{"formula": "clean monoclinic HfO2(-111) surface", "case": "F atom (in C5HF6O2; bonded to C; F-C 1.34 Å; one of 3 alike) of reacted hexafluoroacetylacetone (enol) (split into C5HF6O2 (on Hf) and H (on O)), 0.76 nm⁻² coverage", "xc": "r2SCAN ΔSCF on r2SCAN+rVV10 geometries", "remark": "not checked against measurements; other products may be lower", "core-level F 1s binding-energy shift (relative to F bonded to C in gaseous Hhfac, F-C 1.35 Å) [eV]": -0.92, "initial-state part of the F 1s shift (relative to F bonded to C in gaseous Hhfac, F-C 1.35 Å) [eV]": 0.08, "final-state (screening) part of the F 1s shift (relative to F bonded to C in gaseous Hhfac, F-C 1.35 Å) [eV]": -1.00}